Simulation summary

A Pᵢ center in indium(III) phosphide (charge +3, atom: P with 4 P at 2.36 to 2.38 Å, part of the defect) was studied in r2SCAN ΔSCF (remark: such values missed their lab check, which had only other elements; one k-point can split like atoms by about 0.3 eV), where its initial-state contribution to the P 2p core-level shift relative to the perfect crystal equals 3.20 eV.